Calculated properties

Calculations on Ni on the Co site (Ni_{Co}) (site 4 of 4) in Co3Rh [R-3m] (16.7% Ni-doped) with GGA-PBEsol yield a density of states within about 0.4 eV of the Fermi level of 1.302 states/eV per atom, a spin polarisation near the Fermi level of -36.90 %, a net spin moment of the cell of 9.944 μB and a largest spin moment on one atom of 1.778 μB.

Calculations on Cr substituting for Cu (site 1 of 2) in Cu3SbS4 [Pmn21] (1 in 12) with GGA-PBEsol yield a substitution energy of -0.5 eV.

Calculations on Cu2LaO4 [I41/a] with PBEsol+DMFT yield a largest lasting moment of a d shell in the paramagnet of 0.312 μB, a largest instantaneous moment of a d shell of 0.864 μB and a mass enhancement of the quasiparticles of 2.139.

Calculations on Ti3InS6 [R-3] with DFT-LDA yield a density of states within about 0.4 eV of the Fermi level of 0.412 states/eV per atom.

With GGA-PBEsol, we obtain for the (001) surface of RbInPo [Cmcm] (5.5 Å film) an ionization energy of 3.5 eV.

Calculations on a (10-10)-oriented surface of Bi2Mg6Rh [P-62m] (d_slab = 21.1 Å) with r²SCAN+SOC yield a work function of 3.6 eV.

Calculations on AlSc3Se4Te2 [C2] with GGA-PBEsol yield a density of 4.793 g/cm³, a mean distance to the nearest neighbour of 2.637 Å, a lattice constant a of 6.559 Å, a lattice constant b of 12.39 Å, a lattice constant c of 6.551 Å and a β of the conventional cell of 107.4 °.

Calculations on Sn on the Ga site (Sn_{Ga}) (site 2 of 2) in AgAuGa2Se4 [I-4] (12.5% Sn-doped) with GGA-PBEsol yield a lattice constant a of 5.904 Å, a lattice constant c of 11.36 Å, a mean distance from the doped site to its 4 nearest neighbours of 2.684 Å and a change in volume per atom of 2.235 %.

Calculations on Mn substituting for Pt in B20 PtAl [P213] (1 in 16) with HSE06 hybrid DFT (remark: doubtful: it includes the strain energy of another functional's geometry) yield a substitution energy of 2.1 eV.

With HSE06 hybrid DFT, we obtain for the (100) surface of KScRu2O6 [Imm2] (8.4 Å film) (remark: doubtful) a computed band gap of 0.8 eV.

With HSE06 hybrid DFT, we obtain for a (001)-oriented surface of HfN4Ti4 [I4/m] (d_slab = 6.3 Å) (remark: doubtful: it includes the strain energy of another functional's geometry) a surface energy of 1.5 J/m².

Calculations on Bi on the Cd site (Bi_{Cd}) in AsCa2CdSb [Cmc21] (1 in every 6 substituted) with GGA-PBEsol yield a substitution energy of 1.8 eV.

With HLE17, we obtain for the (100) surface of SrSnS2 [Pmn21] (6.2 Å film) a work function of 4.1 eV.

Calculations on Fe on the Ga site (Fe_{Ga}) in GaNTi2 MAX phase (1 in every 8 substituted) with N12 yield a density of states within about 0.4 eV of the Fermi level of 0.497 states/eV per atom, a spin polarisation near the Fermi level of -3.42 % and a largest spin moment on one atom of 1.900 μB.

With rVV10, we obtain for Sb substituting for S (next to 3 Mo) in WMoSTe3 [P3m1] (1 in 6) a substitution energy of 1.7 eV.

With r²SCAN+D4, we obtain for a neutral C vacancy (V_{C}) in AgCNO [P21/m] (periodic cell with 32 atoms) a net spin moment of the cell of 2 μB and a largest spin moment on one atom of 0.488 μB.

Calculations on a neutral Al vacancy (V_{Al}) (site 3 of 6) in AgAl6NiTi4 [Imm2] (periodic cell with 24 atoms) with HSE06 hybrid DFT yield a density of states within about 0.4 eV of the Fermi level of 0.520 states/eV per atom.

Calculations on N on the C site (N_{C}) (next to 3 Si) in C7Si6Sn [R3] (4.76% N-doped) with r2SCAN meta-GGA yield a lattice constant a of 8.302 Å, a lattice constant c of 7.705 Å, a mean distance from the doped site to its 3 nearest neighbours of 1.873 Å and a change in volume per atom of -0.565 %.

With vdW-DF2, we obtain for the (010) surface of Rb2CdSbH [P21/m] (9.4 Å film) an electron affinity of 2.4 eV.

With r²SCANh, we obtain for Cs2Fe2I7Te [P1] (pair in the close arrangement) (remark: not the ground state; doubtful: it includes the strain energy of another functional's geometry) an interaction energy of the pair (negative for attraction) of -1.437 eV.

With LAK, we obtain for Bi on the Sb site (Bi_{Sb}) in Pd2SbTe3 [P-3] (1 in every 6 substituted) (remark: doubtful: it includes the strain energy of another functional's geometry) a substitution energy of 0.0 eV.

Calculations on Ir10La6Pd2Sb9Sc3 [C222] (pair in the close arrangement) with optPBE-vdW yield a density of states within about 0.4 eV of the Fermi level of 0.679 states/eV per atom.

With HISS, we obtain for a (110)-oriented surface of Sc4Zr [I4/m] (d_slab = 5.1 Å) a computed band gap of 0.0 eV.

With GGA-PBEsol, we obtain for Co3Pt [I4/mmm] a volume of 12 Å³ per atom.